First-principles data

We ran binary-encounter-Bethe (BEB) theory on Hartree-Fock orbitals with an ωB97M-V threshold on gaseous TiCl3(NHMe) (name: trichloro(methylamido)titanium) (remark: not checked against measurements; Hartree-Fock's electronic state may differ from DFT's) and found that its ⟨σ$_{ion}$ v⟩ for Maxwellian electrons at kT_e = 2 eV is 2.5e-16 m³/s, its ⟨σ$_{ion}$ v⟩ for Maxwellian electrons at kT_e = 3 eV is 2.5e-15 m³/s, its ⟨σ$_{ion}$ v⟩ for Maxwellian electrons at kT_e = 5 eV is 1.9e-14 m³/s and its ⟨σ$_{ion}$ v⟩ for Maxwellian electrons at kT_e = 10 eV is 1.1e-13 m³/s. We ran binary-encounter-Bethe (BEB) theory on Hartree-Fock orbitals with an ωB97M-V threshold on gaseous n-C3F7OCF=CF2 (name: perfluoro(propyl vinyl ether)) (remark: not checked against measurements) and found that its ⟨σ$_{ion}$ v⟩ for Maxwellian electrons at kT_e = 2 eV is 7.1e-17 m³/s, its ⟨σ$_{ion}$ v⟩ for Maxwellian electrons at kT_e = 3 eV is 6.9e-16 m³/s, its ⟨σ$_{ion}$ v⟩ for Maxwellian electrons at kT_e = 5 eV is 6.5e-15 m³/s and its ⟨σ$_{ion}$ v⟩ for Maxwellian electrons at kT_e = 10 eV is 5.5e-14 m³/s. We ran binary-encounter-Bethe (BEB) theory on Hartree-Fock orbitals with an ωB97M-V threshold on gaseous SO2Br (name: bromodioxosulfur) (remark: not checked against measurements) and found that its ⟨σ$_{ion}$ v⟩ for Maxwellian electrons at kT_e = 2 eV is 9.6e-17 m³/s, its ⟨σ$_{ion}$ v⟩ for Maxwellian electrons at kT_e = 3 eV is 1e-15 m³/s, its ⟨σ$_{ion}$ v⟩ for Maxwellian electrons at kT_e = 5 eV is 8.1e-15 m³/s and its ⟨σ$_{ion}$ v⟩ for Maxwellian electrons at kT_e = 10 eV is 4.9e-14 m³/s. When gaseous GaMe2(OSiMe3) (name: dimethyl(trimethylsiloxo)gallium) is calculated with binary-encounter-Bethe (BEB) theory on Hartree-Fock orbitals with an ωB97M-V threshold (remark: not checked against measurements), the ⟨σ$_{ion}$ v⟩ for Maxwellian electrons at kT_e = 2 eV is 3.5e-16 m³/s, the ⟨σ$_{ion}$ v⟩ for Maxwellian electrons at kT_e = 3 eV is 3.3e-15 m³/s, the ⟨σ$_{ion}$ v⟩ for Maxwellian electrons at kT_e = 5 eV is 2.4e-14 m³/s and the ⟨σ$_{ion}$ v⟩ for Maxwellian electrons at kT_e = 10 eV is 1.4e-13 m³/s. We ran binary-encounter-Bethe (BEB) theory on Hartree-Fock orbitals with an ωB97M-V threshold on gaseous Re(O)H (name: hydridooxorhenium) (remark: not checked against measurements; Hartree-Fock's electronic state may differ from DFT's; a ground state's spin is unsure) and found that its ⟨σ$_{ion}$ v⟩ for Maxwellian electrons at kT_e = 2 eV is 2.5e-16 m³/s, its ⟨σ$_{ion}$ v⟩ for Maxwellian electrons at kT_e = 3 eV is 1.8e-15 m³/s, its ⟨σ$_{ion}$ v⟩ for Maxwellian electrons at kT_e = 5 eV is 1.1e-14 m³/s and its ⟨σ$_{ion}$ v⟩ for Maxwellian electrons at kT_e = 10 eV is 5.1e-14 m³/s. We ran binary-encounter-Bethe (BEB) theory on Hartree-Fock orbitals with an ωB97M-V threshold on gaseous IrCl3 (name: iridium trichloride) (remark: not checked against measurements; Hartree-Fock's electronic state may differ from DFT's) and found that its ⟨σ$_{ion}$ v⟩ for Maxwellian electrons at kT_e = 2 eV is 1.9e-16 m³/s, its ⟨σ$_{ion}$ v⟩ for Maxwellian electrons at kT_e = 3 eV is 2e-15 m³/s, its ⟨σ$_{ion}$ v⟩ for Maxwellian electrons at kT_e = 5 eV is 1.5e-14 m³/s and its ⟨σ$_{ion}$ v⟩ for Maxwellian electrons at kT_e = 10 eV is 8.7e-14 m³/s. When gaseous thiophene is calculated with binary-encounter-Bethe (BEB) theory on Hartree-Fock orbitals with an ωB97M-V threshold (remark: not checked against measurements), the ⟨σ$_{ion}$ v⟩ for Maxwellian electrons at kT_e = 2 eV is 4.9e-16 m³/s, the ⟨σ$_{ion}$ v⟩ for Maxwellian electrons at kT_e = 3 eV is 3.3e-15 m³/s, the ⟨σ$_{ion}$ v⟩ for Maxwellian electrons at kT_e = 5 eV is 1.9e-14 m³/s and the ⟨σ$_{ion}$ v⟩ for Maxwellian electrons at kT_e = 10 eV is 8.8e-14 m³/s. When gaseous Ru(O)H2 (name: dihydridooxoruthenium) is calculated with binary-encounter-Bethe (BEB) theory on Hartree-Fock orbitals with an ωB97M-V threshold (remark: not checked against measurements; Hartree-Fock's electronic state may differ from DFT's), the ⟨σ$_{ion}$ v⟩ for Maxwellian electrons at kT_e = 2 eV is 1.5e-16 m³/s, the ⟨σ$_{ion}$ v⟩ for Maxwellian electrons at kT_e = 3 eV is 1.3e-15 m³/s, the ⟨σ$_{ion}$ v⟩ for Maxwellian electrons at kT_e = 5 eV is 8.8e-15 m³/s and the ⟨σ$_{ion}$ v⟩ for Maxwellian electrons at kT_e = 10 eV is 4.7e-14 m³/s.